First-principles data

compound  system  method  remark  cobalt 2p3/2 electron binding energy below the Fermi level after calibration against a single experimental peak [eV]
bare Co(0001) surface  surface Co atom (bonded to 9 Co, and to Hf of the adsorbate; 0.2 Å below the adsorbate-free surface's top heavy atom) beside intact adsorbed HfCl4, 1.19 nm⁻² coverage  PBEsol ΔSCF on r²SCAN+rVV10 geometries  its lab check passed, but had no case like this; its calibration, in a metal, may not carry over; about the mean of a spin-split line  778.40
bare CoSi$_{2}$(111) slab whose topmost trilayer is Si–Co–Si  surface Co atom (bonded to H and 7 Si; 0.6 Å below the adsorbate-free surface's top heavy atom) beside reacted H2Se (split into HSe (on Co and Si) and H (on Co)), 0.91 nm⁻² coverage  r²SCAN ΔSCF on r²SCAN+rVV10 geometries  its lab check passed, but had no case like this; its calibration, in a metal, may not carry over; other products may be lower  778.56